Calculated properties

low-density a-InGaZnO$_4$ (ρ = 4.75 g/cm³), Ga atom (bonded to 4 O; 2.47 Å from the defect) at interstitial H (charge +1; as a hydroxyl; nearest metals Ga at 2.5 Å, Ga at 2.7 Å, In at 2.8 Å, Ga at 3.3 Å and Ga at 3.9 Å); r2SCAN meta-GGA (remark: such values missed their lab check; a learned potential made the glass; includes a lasting rearrangement of the glass); quadrupole coupling C_Q of ⁷¹Ga: 19.6 MHz; field-gradient asymmetry η: 0.75